We ran r²SCAN+rVV10 on rock-salt europium(II) sulfide and found that its imaginary part of the interband dielectric function at 3 eV is 1.6 and its imaginary part of the interband dielectric function at 5 eV is 3.7.